First-principles data

## amorphous In-Ga-Zn oxide (In:Ga:Zn = 10:1:1), In atom (neighbours O at 2.04, 2.13, 2.19 and 2.38 Å; H at 1.73 Å; nearest metal Zn at 3.15 Å; 1.73 Å from the defect) at interstitial H (charge -1; as H on metal; nearest metals In at 1.7 Å, In at 2.2 Å, Zn at 2.3 Å, Zn at 3.4 Å and In at 3.5 Å)
DFT (r2SCAN) results
remark: not checked against measurements; a learned potential made the glass; usually not the lowest form at this charge; includes a lasting rearrangement of the glass; without the cell's charged background, about 0.2 eV higher per unit of positive charge; with the core hole its sign may differ
initial-state In 1s binding-energy shift (relative to its element's mean in the defect-free film): 0.38 eV
initial-state In 1s binding-energy shift (relative to the same atom without the defect): 0.02 eV

## low-density amorphous InGaZnO4 (5.24 g/cm³), In atom (neighbours O at 2.04, 2.04, 2.05 and 2.10 Å; nearest metal Ga at 3.04 Å), sample 8, generated by quenching, no defect introduced
DFT (r2SCAN) results
remark: not checked against measurements; a learned potential made the glass
initial-state In 1s binding-energy shift (relative to its element's mean in the defect-free film): 0.00 eV

## amorphous In-Ga-Zn oxide (In:Ga:Zn = 4:1:1), In atom (with a share of the trapped electrons; neighbours O at 2.16, 2.22, 2.25, 2.27 and 2.61 Å; nearest metal In at 2.73 Å; 5.83 Å from the defect) at an O vacancy holding one H (charge -1; as H on metal; the missing O was bonded to 3 In and 1 Zn; nearest metals Zn at 1.6 Å, In at 2.1 Å, In at 2.2 Å, In at 3.6 Å and In at 3.7 Å)
DFT (r2SCAN) results
remark: not checked against measurements; a learned potential made the glass; it may ionize in a larger cell; metals trap two of the electrons, and in HSE06 such forms are almost never as stable as charge +1; includes a lasting rearrangement of the glass; without the cell's charged background, about 0.2 eV higher per unit of positive charge; with the core hole its sign may differ
initial-state In 1s binding-energy shift (relative to its element's mean in the defect-free film): 0.34 eV
initial-state In 1s binding-energy shift (relative to the same atom without the defect): -0.26 eV

## amorphous In-Ga-Zn oxide (In:Ga:Zn = 3:1:2), In atom (bonded to 5 O; 2.77 Å from the defect) at interstitial H (charge +1; as a hydroxyl; nearest metals Ga at 2.7 Å, In at 2.8 Å, In at 2.8 Å, In at 2.8 Å and Zn at 2.9 Å)
DFT (r2SCAN) results
remark: not checked against measurements; a learned potential made the glass; includes a lasting rearrangement of the glass; without the cell's charged background, about 0.2 eV higher per unit of positive charge; with the core hole its sign may differ
initial-state In 1s binding-energy shift (relative to its element's mean in the defect-free film): 0.45 eV
initial-state In 1s binding-energy shift (relative to the same atom without the defect): 0.20 eV

## indium zinc oxide (amorphous, 1 In per 1 Zn), In atom (bonded to 5 O; to 6 O without the defect; 2.06 Å from the defect) at an O vacancy (charge 0; the missing O was bonded to 2 In and 1 Zn; nearest metals Zn at 1.7 Å, In at 1.7 Å, In at 2.1 Å, In at 3.2 Å and In at 3.4 Å)
DFT (r2SCAN) results
remark: not checked against measurements; a learned potential made the glass; with the core hole its sign may differ
initial-state In 1s binding-energy shift (relative to its element's mean in the defect-free film): 0.51 eV
initial-state In 1s binding-energy shift (relative to the same atom without the defect): 0.50 eV

## a-In–Ga–Zn–O with cation ratio In:Ga:Zn = 4:2:3, In atom (neighbours O at 2.10, 2.13, 2.21, 2.21, 2.23 and 2.36 Å; nearest metal Zn at 2.98 Å), sample 4, generated by quenching, no defect introduced
DFT (r2SCAN) results
remark: not checked against measurements; a learned potential made the glass
initial-state In 1s binding-energy shift (relative to its element's mean in the defect-free film): 0.03 eV

## indium gallium oxide (amorphous, 3 In per 1 Ga), In atom (bonded to 5 O and 1 H; to 5 O without the defect; 2.07 Å from the defect) at interstitial H (charge -1; as H on metal; nearest metals In at 1.8 Å, In at 2.1 Å, In at 3.1 Å, In at 3.5 Å and In at 3.7 Å)
DFT (r2SCAN) results
remark: not checked against measurements; a learned potential made the glass; usually not the lowest form at this charge; without the cell's charged background, about 0.2 eV higher per unit of positive charge; with the core hole its sign may differ
initial-state In 1s binding-energy shift (relative to its element's mean in the defect-free film): -0.54 eV
initial-state In 1s binding-energy shift (relative to the same atom without the defect): -0.24 eV

## amorphous In-Ga-Zn oxide (In:Ga:Zn = 5:1:3), In atom (with a share of the trapped electrons; neighbours O at 2.09, 2.11 and 2.19 Å; nearest metal In at 2.81 Å; 3.85 Å from the defect) at interstitial H (charge -1; as a hydroxyl; nearest metals Zn at 2.4 Å, Ga at 2.5 Å, In at 2.6 Å, In at 2.7 Å and In at 2.8 Å)
DFT (r2SCAN) results
remark: not checked against measurements; a learned potential made the glass; metals trap two of the electrons, and in HSE06 such forms are almost never as stable as charge +1; without the cell's charged background, about 0.2 eV higher per unit of positive charge; with the core hole its sign may differ
initial-state In 1s binding-energy shift (relative to its element's mean in the defect-free film): 0.26 eV
initial-state In 1s binding-energy shift (relative to the same atom without the defect): 0.50 eV

## In2O3 with an amorphous structure, In atom (bonded to 5 O; 2.86 Å from the defect) at an O vacancy (charge +2; the missing O was bonded to 4 In; nearest metals In at 2.1 Å, In at 2.2 Å, In at 2.9 Å, In at 3.0 Å and In at 3.9 Å)
DFT (r2SCAN) results
remark: not checked against measurements; a learned potential made the glass; without the cell's charged background, about 0.2 eV higher per unit of positive charge; with the core hole its sign may differ
initial-state In 1s binding-energy shift (relative to its element's mean in the defect-free film): 0.29 eV
initial-state In 1s binding-energy shift (relative to the same atom without the defect): 0.19 eV

## indium gallium oxide (amorphous, 1 In per 1 Ga), In atom (bonded to 5 O and 1 H; to 6 O without the defect; 2.05 Å from the defect) at an O vacancy holding one H (charge -1; as H on metal; the missing O was bonded to 4 In; nearest metals In at 2.1 Å, In at 2.3 Å, In at 2.3 Å, In at 2.6 Å and Ga at 3.1 Å)
DFT (r2SCAN) results
remark: not checked against measurements; a learned potential made the glass; it may ionize in a larger cell; metals trap two of the electrons, and in HSE06 such forms are almost never as stable as charge +1; without the cell's charged background, about 0.2 eV higher per unit of positive charge; with the core hole its sign may differ
initial-state In 1s binding-energy shift (relative to its element's mean in the defect-free film): -0.02 eV
initial-state In 1s binding-energy shift (relative to the same atom without the defect): 0.17 eV

## amorphous In-Ga-Zn oxide (In:Ga:Zn = 2:1:2), In atom (bonded to 6 O; to 5 O without the defect; 3.49 Å from the defect) at an O vacancy (charge 0; the missing O was bonded to 2 Ga and 1 Zn; nearest metals Ga at 1.4 Å, Ga at 1.7 Å, Zn at 2.0 Å, Zn at 3.0 Å and In at 3.2 Å)
DFT (r2SCAN) results
remark: not checked against measurements; a learned potential made the glass; with the core hole its sign may differ
initial-state In 1s binding-energy shift (relative to its element's mean in the defect-free film): 0.44 eV
initial-state In 1s binding-energy shift (relative to the same atom without the defect): 0.01 eV

## indium gallium oxide (amorphous, 2 In per 1 Ga), In atom (bonded to 6 O; 3.86 Å from the defect) at an O vacancy holding one H (charge +1; as H on metal; the missing O was bonded to 2 In and 1 Ga; nearest metals In at 1.9 Å, In at 2.1 Å, Ga at 2.6 Å, Ga at 3.1 Å and Ga at 3.3 Å)
DFT (r2SCAN) results
remark: not checked against measurements; a learned potential made the glass; without the cell's charged background, about 0.2 eV higher per unit of positive charge; with the core hole its sign may differ
initial-state In 1s binding-energy shift (relative to its element's mean in the defect-free film): -0.38 eV
initial-state In 1s binding-energy shift (relative to the same atom without the defect): -0.01 eV

## a-In–Ga–Zn–O with cation ratio In:Ga:Zn = 3:1:1, In atom (bonded to 5 O; 3.48 Å from the defect) at an O vacancy (charge +2; the missing O was bonded to 2 In, 1 Ga and 1 Zn; nearest metals Zn at 2.1 Å, In at 2.4 Å, Ga at 2.5 Å, In at 2.7 Å and Zn at 3.3 Å)
DFT (r2SCAN) results
remark: not checked against measurements; a learned potential made the glass; includes a lasting rearrangement of the glass; without the cell's charged background, about 0.2 eV higher per unit of positive charge; with the core hole its sign may differ
initial-state In 1s binding-energy shift (relative to its element's mean in the defect-free film): 0.15 eV
initial-state In 1s binding-energy shift (relative to the same atom without the defect): 0.04 eV

## indium zinc oxide (amorphous, 5 In per 1 Zn), In atom (bonded to 6 O; 3.54 Å from the defect) at an O vacancy (charge +2; the missing O was bonded to 4 In; nearest metals In at 2.1 Å, In at 2.2 Å, In at 2.3 Å, In at 2.3 Å and In at 3.4 Å)
DFT (r2SCAN) results
remark: not checked against measurements; a learned potential made the glass; includes a lasting rearrangement of the glass; without the cell's charged background, about 0.2 eV higher per unit of positive charge; with the core hole its sign may differ
initial-state In 1s binding-energy shift (relative to its element's mean in the defect-free film): 0.19 eV
initial-state In 1s binding-energy shift (relative to the same atom without the defect): -0.16 eV

## indium zinc oxide (amorphous, 2 In per 1 Zn), In atom (bonded to 5 O; 3.58 Å from the defect) at an O vacancy holding one H (charge -1; as H on metal; the missing O was bonded to 3 In; nearest metals In at 1.5 Å, In at 2.1 Å, In at 2.4 Å, Zn at 2.4 Å and In at 3.6 Å)
DFT (r2SCAN) results
remark: not checked against measurements; a learned potential made the glass; it may ionize in a larger cell; metals trap two of the electrons, and in HSE06 such forms are almost never as stable as charge +1; includes a lasting rearrangement of the glass; without the cell's charged background, about 0.2 eV higher per unit of positive charge; with the core hole its sign may differ
initial-state In 1s binding-energy shift (relative to its element's mean in the defect-free film): 0.30 eV
initial-state In 1s binding-energy shift (relative to the same atom without the defect): 0.06 eV

## a-In–Ga–Zn–O with cation ratio In:Ga:Zn = 2:1:1, In atom (bonded to 6 O; 3.67 Å from the defect) at an O vacancy holding one H (charge +1; as H on metal; the missing O was bonded to 1 In, 1 Ga and 1 Zn; nearest metals Ga at 1.7 Å, Zn at 2.1 Å, In at 2.1 Å, In at 3.6 Å and In at 3.8 Å)
DFT (r2SCAN) results
remark: not checked against measurements; a learned potential made the glass; without the cell's charged background, about 0.2 eV higher per unit of positive charge; with the core hole its sign may differ
initial-state In 1s binding-energy shift (relative to its element's mean in the defect-free film): -0.21 eV
initial-state In 1s binding-energy shift (relative to the same atom without the defect): 0.00 eV

## a-In–Ga–Zn–O with cation ratio In:Ga:Zn = 1:2:1, In atom (bonded to 5 O; 3.85 Å from the defect) at an O vacancy holding one H (charge +1; as H on metal; the missing O was bonded to 1 In, 2 Ga and 1 Zn; nearest metals Ga at 1.8 Å, Ga at 2.1 Å, In at 2.2 Å, Zn at 2.4 Å and Zn at 3.6 Å)
DFT (r2SCAN) results
remark: not checked against measurements; a learned potential made the glass; without the cell's charged background, about 0.2 eV higher per unit of positive charge; with the core hole its sign may differ
initial-state In 1s binding-energy shift (relative to its element's mean in the defect-free film): 0.24 eV
initial-state In 1s binding-energy shift (relative to the same atom without the defect): -0.04 eV

## a-In–Ga–Zn–O with cation ratio In:Ga:Zn = 1:3:6, In atom (bonded to 6 O; 3.85 Å from the defect) at an O vacancy holding one H (charge +1; as H on metal; the missing O was bonded to 1 In, 1 Ga and 2 Zn; nearest metals Ga at 1.9 Å, Zn at 2.0 Å, Zn at 2.4 Å, In at 2.8 Å and Zn at 3.6 Å)
DFT (r2SCAN) results
remark: not checked against measurements; a learned potential made the glass; without the cell's charged background, about 0.2 eV higher per unit of positive charge; with the core hole its sign may differ
initial-state In 1s binding-energy shift (relative to its element's mean in the defect-free film): -0.02 eV
initial-state In 1s binding-energy shift (relative to the same atom without the defect): -0.02 eV

## a-In–Ga–Zn–O with cation ratio In:Ga:Zn = 2:2:1, In atom (neighbours O at 2.12, 2.14, 2.22, 2.23, 2.24 and 2.29 Å; nearest metal Ga at 3.03 Å; 3.29 Å from the defect) at interstitial H (charge +1; as a hydroxyl; nearest metals Ga at 2.4 Å, In at 2.5 Å, Ga at 2.7 Å, Ga at 2.8 Å and In at 3.2 Å)
DFT (r2SCAN) results
remark: not checked against measurements; a learned potential made the glass; without the cell's charged background, about 0.2 eV higher per unit of positive charge; with the core hole its sign may differ
initial-state In 1s binding-energy shift (relative to its element's mean in the defect-free film): -0.23 eV
initial-state In 1s binding-energy shift (relative to the same atom without the defect): 0.17 eV

## a-In–Ga–Zn–O with cation ratio In:Ga:Zn = 5:1:6, In atom (bonded to 5 O; 2.57 Å from the defect) at an O vacancy holding two H (charge +2; as one H on metal and a hydroxyl; the missing O was bonded to 3 In; nearest metals In at 2.0 Å, In at 2.3 Å, In at 2.6 Å, In at 2.9 Å and In at 3.3 Å)
DFT (r2SCAN) results
remark: not checked against measurements; a learned potential made the glass; without the cell's charged background, about 0.2 eV higher per unit of positive charge; with the core hole its sign may differ
initial-state In 1s binding-energy shift (relative to its element's mean in the defect-free film): 0.60 eV
initial-state In 1s binding-energy shift (relative to the same atom without the defect): 0.69 eV

## amorphous In-Ga-Zn oxide (In:Ga:Zn = 2:3:1), In atom (with a share of the trapped electrons; neighbours O at 2.08, 2.15 and 2.20 Å; nearest metal Ga at 2.75 Å; 1.77 Å from the defect) at an O vacancy (charge 0; the missing O was bonded to 1 In and 3 Ga; nearest metals In at 1.8 Å, Ga at 2.0 Å, Ga at 2.3 Å, Ga at 2.3 Å and Zn at 3.5 Å)
DFT (r2SCAN) results
remark: not checked against measurements; a learned potential made the glass; with the core hole its sign may differ
initial-state In 1s binding-energy shift (relative to its element's mean in the defect-free film): -0.25 eV
initial-state In 1s binding-energy shift (relative to the same atom without the defect): 0.07 eV

## amorphous In-Ga-Zn oxide (In:Ga:Zn = 1:1:2), In atom (neighbours O at 2.09, 2.13, 2.22, 2.22, 2.26 and 2.26 Å; nearest metal Zn at 3.13 Å), defect-free, quenched sample 2
DFT (r2SCAN) results
remark: not checked against measurements; a learned potential made the glass
initial-state In 1s binding-energy shift (relative to its element's mean in the defect-free film): -0.28 eV